DFT results

crystal & space group & system & theory & ionization potential [eV] \\
\hline
K2NaAlO3 & C2/m & (11-1) surface & r2SCAN meta-GGA & 3.47 \\